Compound & Symmetry & System & Theory & Surface energy [J/m2] \\
\hline
Cd3MgSe4 & No. 215 & (110) slab & r²SCAN & 0.41 \\
NaAuS & C2/m & (130) surface & r²SCAN & 0.27 \\
B4C3RuSi3 & No. 156 & (01-11) slab & r²SCAN & 2.55 \\
S3Sc4 & No. 65 & (201) slab & r²SCAN & 0.72 \\
Ge2InTb2 & No. 127 & (100) slab, alternative slab cut & r²SCAN & 0.87 \\
GaMo3NaO8 & No. 186 & (10-10) slab & r²SCAN+U & 1.24 \\
Ga2GeN4Zn & No. 82 & (100) slab & r²SCAN & 2.77 \\
beta-tungsten monoboride & - & (130) slab & r²SCAN & 2.55 \\
Ca3Al2Sb4 & Pnnm & (100) surface & r²SCAN & 0.50 \\
SnTe3Zr & No. 70 & (011) slab & r²SCAN & 0.21 \\
FeO8Pt2Sb & No. 44 & (100) slab & r²SCAN+U & 1.08 \\
As2BaBe8P4 & No. 71 & (001) slab & r²SCAN+rVV10 & 0.83 \\